[GGA-PBEsol] hafnium zirconium nitride (HfZr3N2) (Cmmm, #65), neutral N-site vacancy (site 1 of 3), 24-atom cell, from the pure elements: E_form = 4.53 eV